HSE run on ZnInGaO4 (IGZO) in R3m, rhombohedral, vacant O lattice site, ordered model, O site coordinated by 3 Ga and 1 Zn, charge state +2 (remark: its small supercell probably lowers the symmetry; a lower structure may have been missed; this charge state may not be the stable one) finished: radial distance r from the vacancy site to each of the 3 nearest Ga atoms = 2.16 Å, distance from the vacancy to the nearest O atom = 2.55 Å, O-to-vacancy distance d(O–vac) for the 2nd–4th closest O atoms = 2.57 Å, radial distance r from the vacancy to its 5th nearest oxygen atom = 2.58 Å, distance from the vacancy to the nearest Zn atom = 2.59 Å, radial distance r from the vacancy to its 6th nearest oxygen atom = 2.61 Å